At the r2SCAN level, Si: silicon with 2 Cu and 1 H added, in charge state −1, structure 2db24b shows an E − E_start of -0.34 eV.